With r2SCAN shifted to the HSE06 gap, we obtain for SrS3O9 in P2_1 a b-axis refractive index at 589 nm of 1.61, a principal refractive index at 589 nm (axis inclined 17° to c) of 1.64 and a n(589 nm) at 19° from the a axis of 1.67.
Calculations on RbNpSn2Br8 in P2/m with HSE06 yield a theoretical band gap Eg of 2.70 eV.